r2SCAN+rVV10//rev-vdW-DF2 predicts that breakdown of CH3C(C)(CH3)NH2 already adsorbed on rhodium (111) into CH3C(C)CH3* and NH2* (remark: the same calculation in rev-vdW-DF2 missed its lab check; the slab's lower magnetic state isn't used) has an activation energy from the adsorbed reactant of 1.16 eV.

scalar-relativistic r2SCAN gives a neutral V atom interacting with a neutral Pb atom in vacuum (lowest-energy electronic solution found, vs. two non-interacting atoms) (remark: not checked against measurements) an interaction energy ΔE_int at 0.7 Å of 776.9 eV, an interaction energy ΔE_int at 0.8 Å of 464.8 eV and an interaction energy ΔE_int at 0.9 Å of 291.9 eV.

r²SCAN gives C on O's site next to N on O's site in alpha-Al2O3 (R-3c) (charge +3) (remark: such values missed their lab check) an initial-state O 1s core-level shift ΔE_B with respect to the perfect crystal for the atom at 1.9 Å from the defect centre of 3.61 eV, an initial-state O 1s core-level shift ΔE_B with respect to the perfect crystal for the atom at 2.4 Å from the defect centre of 1.56 eV, an initial-state O 1s core-level binding-energy shift relative to the perfect crystal (single atom 2.5 Å from the defect center, lower value of the 2 inequivalent sites at that distance) of 1.09 eV, an initial-state O 1s core-level shift (CLS, binding-energy scale) from pristine bulk for one atom in the shell 2.5 Å from the defect center, higher in value of the shell's 2 site classes of 1.54 eV, an initial-state O 1s core-level shift ΔE_B with respect to the perfect crystal for the atom at 2.8 Å from the defect centre of 1.31 eV and an initial-state O 1s core-level shift ΔE_B with respect to the perfect crystal for the atom at 3.0 Å from the defect centre of 1.60 eV.

r2SCAN+rVV10 gives the reaction SiHCl(g) + H* → SiH2Cl* (insertion in a surface bond) at a surface Si atom on Si(001) surface with a 2×1 surface unit cell and H termination (A = 2.36 nm² per surface cell) a TS distance between the two Si atoms that become bonded of 2.35 Å, a TS distance between the Si and H atoms that become bonded of 1.66 Å, a R(Si-H) in the transition-state geometry, bond broken of 1.80 Å and a lower-bound estimate of the transition structure's imaginary frequency of 373 cm⁻¹.

rev-vdW-DF2 predicts that Au adatom on a freestanding 1T-phase PtSe2 monolayer (remark: depends on the cell's size; such values missed their lab check) has a charge-state transition level (0/-) referenced to the VBM of 1.10 eV, a charge-state transition level (0/-) under the CBM of 0.21 eV and an ε(0/-1) vs. vacuum of -4.77 eV.

r2SCAN+rVV10 predicts that the etch step (*O)2SiF2 + CHF3(g) → (*O)SiF3 + *OCHF2 (CHF3 breaking the Si-O back bond; once the site has reacted with 1 HF) on (101) surface of α-cristobalite SiO2 with a single-silanol density of 4.9 nm⁻² (simulation cell of 1.63 nm²) has a Si-F distance at the transition state (a bond that the reaction forms) of 1.63 Å, a O-C distance at the transition state (a bond that the reaction forms) of 2.44 Å, a fluorine–carbon separation in the transition state for the bond that breaks of 2.41 Å and a silicon–oxygen separation in the transition state for the bond that breaks of 1.79 Å.

r2SCAN+rVV10//rev-vdW-DF2 gives the c-C5* → CCCCC* step on the Ru (0001) facet (ring-C5: a ring of bare carbon atoms) (remark: the same calculation in rev-vdW-DF2 missed its lab check) an activation energy from the adsorbed reactant of 0.35 eV.

r2SCAN+rVV10 gives the reaction [C2H3N3]* + Mo(CO)6 → [C2H3N3]Mo(CO)5* + CO at a full inhibitor layer of 1,2,4-triazole (bound by triazole → C2H3N3*; 2.6 per nm²) on bare Mo(110) slab (A = 1.54 nm² per cell) (remark: not checked against measurements; from a constrained structure, not a true saddle) an apparent activation energy relative to the separated reactants of 0.28 eV and an energy barrier with respect to the adsorbed state of 0.91 eV.

rev-vdW-DF2//r2SCAN+rVV10 predicts that the reaction SiMe3(NMe2) → SiMe3* + NMe2* (dissociative adsorption) on clean GaN(10-10) (A = 0.99 nm² per surface cell) (remark: not checked against measurements) has a binding energy before reaction (negative if bound) of -1.50 eV and a reaction energy relative to the separated reactants of -1.86 eV.

ωB97M-V/SMD//B3LYP-D4 gives F⁻ attack on Si(OH)3–OB(OH)2 with Si–O bond rupture in water (molecular model of borosilicate glass) (associative pathway, 3 additional explicit waters, etchant concentration 1 mol/L) (remark: this method missed its lab check) a ΔE‡_elec(gas) contribution to ΔG‡ (25 °C) of -108.6 kJ mol⁻¹, a continuum solvation correction ΔΔG_solv to the free-energy barrier at 25 °C of 72.2 kJ mol⁻¹, a contribution of the zero-point energy change to the free energy of activation at 25 °C of 18.0 kJ mol⁻¹, a thermal enthalpy contribution to the Gibbs free energy of activation at 25 °C of -6.8 kJ mol⁻¹ and an entropy correction (-TΔS) to the Gibbs activation energy at 25 °C of 70.6 kJ mol⁻¹.

transition-state theory on ωB97M-V//r2SCAN+rVV10 gives the reaction N-H* + Si2Cl6 → N-Si(SiCl3)Cl2* + HCl on amorphous Si3N4 with 4.3 NH2 and 4.3 NH per nm² (1.16 nm² cell, gas at 10 Pa) (remark: not checked against measurements; its edge-sharing tetrahedra may be unusually reactive; one patch of a glass that a learned potential made; the adsorbed by-product has given its proton to another atom; the slab has a lower form) an Arrhenius desorption energy E_des of the gaseous product, T = 250 °C of 0.70 eV and a log10 of the desorption rate constant of the gaseous product in s⁻¹ at 250 °C of 9.8.

HSE06-D3(BJ)//r2SCAN+rVV10 with a ωB97M-V cluster correction gives the reaction SiH3CH3(g) → SiH2CH3* + H* (dissociative adsorption) at the two atoms of one dimer (bare Ge and bare Ge) on otherwise Cl-terminated Ge(001)-(2×1) (A = 2.56 nm² per surface cell) (remark: not checked against measurements) a binding energy before reaction (negative if bound) of -1.00 eV and a reaction energy relative to the separated reactants of -1.88 eV.

ωB97M(2)//PBE0-D3(BJ) gives the gas-phase reaction Y(hfac)3 → Y(hfac)2 + hfac (hfac: hexafluoroacetylacetonato) (remark: not checked against measurements) a bond dissociation enthalpy at 298 K of 498.0 kJ mol⁻¹.

HSE gives a-Ga2O3 containing one V_O (Δμ = 0 relative to ½O2, E_F = CBM, sample 8 with 180 atoms) (remark: a learned potential made the glass; not checked against measurements) an E_f + E_m (lowest formation energy, long-range migration barrier), q = +2 of 5.59 eV.

transition-state theory on optB88-vdW//r2SCAN+rVV10 predicts that tetrakis(ethylmethylamido)hafnium adsorbed on a full inhibitor layer of pyridine (bound by pyridine → C5H4N* + ½ H2; 4.7 per nm²) on bare W(110) slab (A = 1.48 nm² per cell) (remark: not checked against measurements; with estimated vibrations) has a log10 of the first-order rate constant for molecular desorption in s⁻¹ at 150 °C of 10.6 and a log10 of the first-order rate constant for molecular desorption in s⁻¹ at 250 °C of 12.5.

rev-vdW-DF2 on r2SCAN+rVV10 geometries predicts that one Li atom on suspended single-layer 1T-ZrS2 with a closest-spaced pair of V_S, one per face (remark: the same calculation in r2SCAN+rVV10 missed its lab check; the empty opening is metastable; a site away from the opening is lower) has a binding strength at the deepest site, measured from the isolated atom (positive if bound) of 2.84 eV and a most favourable site energy, adatom on the perfect sheet taken as zero of 0.18 eV.

GGA-PBEsol gives Pca2₁ ZrO2 with 6.25% Er on cation sites, compensated by vacancies on 1.56% of O sites ((111) film, 0% biaxial strain, Zr30Er2O63 SQS cell, single domain, axis 1 = long axis, axis 3 ∥ P (fluorite reference)) (remark: not checked against measurements) an elastic tensor component C11 of 349 GPa, an elastic tensor component C22 of 364 GPa, an elastic tensor component C33 of 361 GPa, an elastic tensor component C23 of 125 GPa, an elastic tensor component C13 of 113 GPa and an elastic tensor component C12 of 144 GPa.

r2SCAN+rVV10 predicts that SiH4 adsorbed on bare GaSb(110) (coverage 0.63 per nm², intact) has a length of the shortest adsorbate-to-surface H-Ga bond of 2.16 Å and a largest change in silicon-hydrogen bond length on adsorption of 0.027 Å.

optB88-vdW//rev-vdW-DF2 predicts that the reaction Hf(N(CH3)2)2(NH2)* → Hf(N(CH3)2)2(NH)* + H* on Hf/N-terminated HfN(100) (remark: the same calculation in rev-vdW-DF2 missed its lab check; the program warned about an electronic state; the barrier may be too low, as DFT didn't follow the whole path) has an activation energy from the adsorbed reactant of 0.78 eV.

ωB97X-D3(BJ) gives gaseous WCp(CO)2(NO)⁻ (doublet, anion of: dicarbonyl(cyclopentadienyl)(nitrosyl)tungsten) a spin population of each coordinated CO from Hirshfeld analysis of 0.07 and a Hirshfeld spin population on the nitrosyl ligand of 0.86.

PBE0-D3(BJ) predicts that gaseous [FeBr2]2 (remark: a ground state's spin is unsure) has a molecular dipole of 0.01 D, an E(HOMO) of -8.09 eV, a computed E_LUMO − E_HOMO of 4.88 eV, a zero point energy of 11.0 kJ mol⁻¹, a S°(298 K) of 453 J/(mol K) and a harmonic wavenumber of the strongest infrared band of 340 cm⁻¹.

r2SCAN on HSE06 geometries gives the O_i–C_i center in 4H-SiC (4H polytype, charge -1, spin 1/2, about Cs symmetry, nucleus: C with 1 C at 1.41 Å, 1 O at 1.42 Å and 2 Si at 1.83 to 1.84 Å, part of the defect, 1.41 Å from the atom with the most spin) (remark: in a test radical the isotropic part was over 25% off the all-electron value) an A_iso(¹³C) of -1.21 MHz and a b(¹³C) (where A∥ = a + 2b) of 9.46 MHz.

r²SCAN predicts that the bcc Mo(110) / Si-terminated fluorite CoSi2(111) junction (stacking from bottom to top, 12:7 coincidence cell, strain ≤ 1.7%, close-packed rows rotated by 24° from one crystal to the next) (remark: an idealized interface) has a Q_Bader/A of the lower Mo of 2.2 e/nm² and a net Bader charge per unit area of the upper CoSi2 of -2.2 e/nm².

r2SCAN-D4/SMD//B3LYP-D4 gives the cleavage of the Si–O bond in the borosilicate glass model cluster SiF3-OB(OH)2 by aqueous HF (associative pathway, 3 additional explicit waters, etchant concentration 1 mol/L) (remark: this method missed its lab check) a Gibbs free energy of the fourth transition state (Si-O bond cleavage) relative to the separated reactants at 25 °C of 5.9 kJ mol⁻¹ and a product-complex free energy at 25 °C, referenced to the free reactants of -14.1 kJ mol⁻¹.

HSE06-D3(BJ)//r2SCAN+rVV10 gives the reaction Co(acac)* + Cl* → Co vacancy + CoCl(acac)(g) at a top Co atom (originally bonded to 5 Cl) on CoCl2 surface with (10-14) orientation (surface area of 1.49 nm² per cell) (remark: not checked against measurements) an energy change on desorption of the etch product of 2.40 eV.

r2SCAN+rVV10 on r2SCAN geometries gives one impact of a neutral 6.8 eV Xe atom on bare (111) face of Pt (incident angle 45° (0° = normal), undeflected path 0.88 Å from one Pt and 1.29 Å from a second, both in the topmost layer, sample at 0 K, frame with the highest force on the projectile) (remark: not checked against measurements; one trajectory, not a mean) a P.E. w.r.t. the resting slab and a non-interacting projectile of 3.01 eV.

transition-state theory on rev-vdW-DF2//r2SCAN+rVV10 gives the reaction H* + H* → H2(g) (recombinative desorption) at a threefold atom at the trench's edge and the dimer atom that it bears (Ga-H and As-H) on GaAs (001) (beta2(2x4) reconstruction, otherwise clean) (A = 2.55 nm² per surface cell) (remark: r2SCAN+rVV10 missed its lab check on barriers; a higher saddle may lie on the way) a log10(k/s⁻¹) at 400 °C of 3.0, a log10(k/s⁻¹) at 550 °C of 4.9 and a log10(k/s⁻¹) at 700 °C of 6.2.

ωB97M(2)//PBE0-D3(BJ) predicts that the gas-phase reaction TiHBr3 → TiBr2 + HBr (remark: not checked against measurements; the functionals disagree widely; the products need a change of spin) has an enthalpy of activation at 298 K (one step) of 229.5 kJ mol⁻¹.

harmonic transition-state theory on r2SCAN+rVV10//rev-vdW-DF2 predicts that the loss of one H atom from adsorbed CH3OH to the Ir(111) surface, leaving CH2OH* and H*, at a fluorine precoverage of 13.6 atoms per nm² (in-plane cell area 1.03 nm²) (remark: the same calculation in rev-vdW-DF2 missed its lab check on clean surfaces' barriers; any barrier to entering the layer is left out) has a log10 of the unblocked reaction probability per gas-surface encounter at 300 °C (no blocking by the layer) of 0.0.

PBE0-D3(BJ)//ωB97X-D3(BJ) gives the gas-phase abstraction Ir(EtCp)(cod) + OH → Ir(cyclo[C(CH2CH2)CHCHCHCH])(cod) + H2O (cod: 1,5-cyclooctadiene) (remark: the same calculation in ωB97M-V missed its lab check on activation energies) an enthalpy of the doublet transition state relative to the separated reactants at 298 K of -29.7 kJ mol⁻¹.

r2SCAN+rVV10 gives ZrO2:In,Ta (3.12 and 3.12 cat%, respectively) in the monoclinic P21/c phase (no applied stress, one SQS realization with cell contents Zr30InTaO64) (remark: not checked against measurements) a shortest axis of the pseudocubic unit cell of 5.123 Å, a b_pc (a_pc ≤ b_pc ≤ c_pc) of 5.228 Å and a largest pseudocubic lattice parameter of 5.286 Å.

r2SCAN ΔSCF on HSE06 geometries gives an O atom (bonded to 1 H at 1.01 Å and 2 Si at 1.76 to 1.77 Å; 3.2 Å from the defect's centre; 0.9 Å into the amorphous SiO2 from the interface at the Si face (0001) of 4H-SiC) at a regular C-C bond (charge +2; 1.2 Å into the 4H-SiC from the interface at the Si face (0001) of 4H-SiC) in a stack of SiO2/4H-SiC (polar faces, model 4) (remark: atoms' shifts narrowly missed their lab check; one small model of the interface; a bond of the stack has broken) an O 1s core-level shift relative to the same atom in the defect-free structure of 3.43 eV.